Simulation summary

Task: estimate the DFT (r2SCAN) result for an O vacancy near the interface of SiO2 on Si(001) (0.3 Å into the Si from interface 1) (remark: one site in one model; one charge is only metastable; includes a wider rearrangement of the stack; its rebonding leaves an atom further out short of a bond; the same calculation in HSE06 missed its lab check).
Answer: +2/+1 CTL with respect to the VBM of Si -0.21 eV and +2/0 CTL with respect to the VBM of Si -1.58 eV